Simulation summary

| Compound | Space group | Functional | Volume per atom [Å3/atom] |
|---|---|---|---|
| tantalum selenide (TaSe₃) | P2₁/m | rev-vdW-DF2 | 22 |
| Ba₂Ca₂SbBiS | I4mm | HSE06 | 36 |
| intermetallic Ta₁₄MoW | Cmmm | r2SCAN | 18 |
| Li2BeSi | Imm2 | OFR2 | 12 |